Simulation summary

## monoclinic Co3Pt8 in C2/m, No. 12
SevenNet-l3i5 (machine-learned potential) results
B0: 234 GPa